Ba3Al3P5 (barium aluminum phosphide) in R-3c, no. 167, (01-12) surface, Al termination above P and Ba, from the bulk band edges | HSE06 hybrid DFT | electron affinity χ 2.27 eV
MgTe2O5 in Pbcn, (010) surface, ending in MgO3 over 2 Te, from the bulk band edges | r2SCAN meta-GGA | electron affinity χ 3.35 eV